First-principles data

Calculations on intermetallic Hf2Fe3Ir (space group No. 194) with DFT-r2SCAN yield a theoretical energy gap of 0.00 eV.